Task: estimate the DFT-PBEsol result for Sn8AuPd [C222, orthorhombic] (-0.8% strain applied along the [010] axis).
Answer: largest Au–ligand distance in the first coordination shell 2.898 Å and mean transverse strain ε_trans 0.262 %

Task: estimate the DFT-PBE result for Mg4AuBi2Sb3 [Pm] (-1.2% uniaxial strain along [100]).
Answer: largest Au–ligand distance in the first coordination shell 2.774 Å and mean transverse strain ε_trans 0.319 %

Q: What does DFT-PBE give for epsilon-Sn2Au (+1.5% (001) biaxial strain)?
A: The largest Au–ligand distance in the first coordination shell is 2.895 Å and the strain along the (001) plane normal is -1.610 %.

Q: What does DFT-PBE give for Sn8CuAu [C222, orthorhombic] (+1% (001) biaxial strain)?
A: The largest Au–ligand distance in the first coordination shell is 2.957 Å.

Q: What does DFT-PBEsol give for Sn2CuAu [Imm2, orthorhombic] (+2% (010) biaxial strain)?
A: The largest Au–ligand distance in the first coordination shell is 2.959 Å and the strain along the (010) plane normal is -1.298 %.

Task: estimate the DFT-PBEsol result for Au7Cu [C2/m] (+3% biaxial strain in the (100) plane).
Answer: largest Au–ligand distance in the first coordination shell 3.027 Å and strain along the (100) plane normal -3.676 %

Task: estimate the DFT-PBE result for InAu2 [Amm2, orthorhombic] (-1.5% (001) biaxial strain).
Answer: largest Au–ligand distance in the first coordination shell 3.426 Å and strain along the (001) plane normal 2.646 %

Q: What does DFT-PBE give for Au2PbS3 [Cc] (-0.5% uniaxial strain along [010])?
A: The largest Au–ligand distance in the first coordination shell is 2.313 Å.